A neutral yttrium-on-magnesium antisite defect in MgY2Te4 [P-6m2] (28-atom cell) was studied in PBE0, where its calculated maximum gap around the Fermi energy equals 1.388 eV, its calculated E_LUMO − E_HOMO equals 0.921 eV and its largest atomic spin magnetic moment equals 0.210 Bohr magnetons.